formula  system  theory  remark  packing density with the lowest energy per molecule among 3.58, 4.09 and 4.77 [molecules/nm²]
unmodified molybdenum (110)  ordered monolayer of the alcohol C18H38O (R-OH → RO* + ½ H2, R = octadecyl)  BEEF-vdW on rev-vdW-DF2 geometries  this kind of calculation missed its lab check  3.58